First-principles data

Calculations on B substituting for N (site 1 of 2) in Y5ZrN6 (space group C2/m) (1 in 18) with r²SCAN+D3(BJ) yield an energy of substitution of 4.86 eV.
With r²SCAN, we obtain for bromine substituting for carbon in V2AlC MAX phase (1 in 8) an energy of substitution of 5.94 eV.
Calculations on gallium substituting for boron in tetragonal Sc2CrIr5B2 (space group No. 127) (1 in 8) with GGA-PBEsol yield an energy of substitution of 1.43 eV.
With r²SCAN, we obtain for cadmium substituting for indium in damiaoite (PtIn2) (1 in 16) an energy of substitution of 0.36 eV.
Calculations on Zn substituting for Ag in Ag4SSe (space group P4mm) (1 in 16) with BEEF-vdW yield an energy of substitution of 0.64 eV.
With TM, we obtain for W substituting for Zr in Zr2FePt9 (space group P4/mmm) (1 in 4) (remark: not the ground state; doubtful: it includes the strain energy of another functional's geometry) an energy of substitution of 3.52 eV.
With r²SCAN, we obtain for titanium substituting for hafnium in trigonal HfZrSn (space group No. 157) (1 in 9) an energy of substitution of -0.03 eV.
With LDA, we obtain for In substituting for Ga in V3Ga2C (space group P4132) (1 in 8) (remark: doubtful: it includes the strain energy of another functional's geometry) an energy of substitution of 1.40 eV.
With SevenNet-0 (machine-learned potential), we obtain for Ga substituting for Si in La4Si2Sb (space group I-42d) (1 in 8) an energy of substitution of 0.46 eV.
With GGA-PBEsol, we obtain for antimony substituting for iridium in tetragonal LaIrSiN (space group No. 129) (1 in 8) an energy of substitution of 3.49 eV.
With HSE06, we obtain for mercury substituting for aluminum (site 2 of 2) in rhombohedral ordered Sc0.4Ga0.2Al0.4N (space group No. 160) (1 in 8) (remark: doubtful: it includes the strain energy of another functional's geometry) an energy of substitution of 8.46 eV.
With GGA-PBEsol, we obtain for gallium substituting for zinc (site 2 of 2) in monoclinic ordered Mg0.2Cd0.4Zn0.4O (space group No. 8) (1 in 6) an energy of substitution of -1.07 eV.
With GGA-PBEsol, we obtain for antimony substituting for tin (site 3 of 3) in trigonal Au5InSn6 (space group No. 164) (1 in 18) an energy of substitution of 0.26 eV.
Calculations on germanium substituting for silicon in hexagonal Ca3SiO5 (space group No. 186) (1 in 4) with MACE-MPA-0+D3(BJ) (machine-learned potential) yield an energy of substitution of 3.51 eV.
Calculations on silicon substituting for gallium in tetragonal LiCuGa2Se4 (space group No. 121) (1 in 10) with GGA-PBEsol yield an energy of substitution of 1.52 eV.
Calculations on zinc substituting for palladium (next to 7 Ge and 1 Pd) in rhombohedral Pd3Ge4 (space group No. 166) (1 in 12) with GGA-PBEsol yield an energy of substitution of 1.17 eV.
Calculations on Ag substituting for Cd (next to 1 Se and 3 Te) in Cd2Hg2SeTe3 (space group Pm) (1 in 8) with WC (remark: doubtful: it includes the strain energy of another functional's geometry) yield an energy of substitution of 1.32 eV.
Calculations on As substituting for S in Cs2WSBr5 (space group I4mm) (1 in 4) with PET-MAD-S 1.6 (machine-learned potential) yield an energy of substitution of 1.65 eV.
With GGA-PBEsol, we obtain for nickel substituting for palladium (12-fold site) in tetragonal MnPd5Ga (space group No. 123) (1 in 20) an energy of substitution of 0.51 eV.
With rVV10, we obtain for nitrogen substituting for oxygen in orthorhombic OsOCl2 (space group No. 71) (1 in 9) (remark: doubtful) an energy of substitution of 1.88 eV.
With r²SCAN, we obtain for copper substituting for zinc (next to 2 Zn) in triclinic Sr3Zn3Ga (space group No. 2) (1 in 12) an energy of substitution of 0.37 eV.
With r²SCAN, we obtain for copper substituting for palladium in tetragonal Pd4NiAlP (space group No. 123) (1 in 16) an energy of substitution of 0.79 eV.
With PET-MAD-S 1.6+D3(BJ) (machine-learned potential), we obtain for magnesium substituting for indium (next to 4 P) in orthorhombic ordered In0.625Ga0.375P0.75Sb0.25 (space group No. 42) (1 in 10) an energy of substitution of -0.46 eV.
Calculations on Cu substituting for Ge in β-Ge3N4 (space group P63/m) (1 in 18) with GGA-PBEsol yield an energy of substitution of 4.85 eV.